First-principles data

Zn3ZrS5 [Pmn21], NSP calculation | r²SCAN+rVV10 | volume: 20.1 Å³/atom
MgPd2 [Pnma] | r2SCAN meta-GGA | bulk modulus: 128 GPa
Zr6SnSi2 [Pnma] | r2SCAN meta-GGA | volume: 21.0 Å³/atom
Cu5O4F [Pma2] | r2SCAN meta-GGA | volume: 11.0 Å³/atom
AlW3N5 [Pmn21] | r2SCAN meta-GGA | energy of formation: -0.74 eV/atom
Zn3TeSe2O4 [P21/c] | r²SCAN+rVV10 | energy of formation: -1.15 eV/atom
LaFe4Al8 [P1] | r2SCAN meta-GGA (remark: the magnetic order is undecided) | net moment: 0.00 μB/atom
Ti4CoC2 [Cmcm], (110) surface | r2SCAN meta-GGA | surface energy: 2.61 J/m2
YPdSbO5 [Pbam], no spin | r2SCAN meta-GGA | energy of formation: -1.96 eV/atom
ZnSb2Te4 [P-3m1] | HSEsol | volume: 30.9 Å³/atom
Co3B2 [Pmmn] | r2SCAN meta-GGA | energy of formation: -0.20 eV/atom
Li4NbO5 [P-1] | r2SCAN meta-GGA (remark: the magnetic order is undecided) | largest atomic moment: 0.53 μB | magnetisation: 0.13 T | lead of parallel spins over the best other order: 0.0 meV per magnetic atom